First-principles data

We ran r2SCAN on Pd-doped Cu Σ5 (310)[001] symmetric tilt grain boundary (fcc) (substituting for Cu 2.1 Å from the boundary plane, one solute atom per 0.81 nm²) (remark: this method missed its lab check) and found that its segregation energy from a substitutional site in bulk Cu (negative if bound) is -0.08 eV.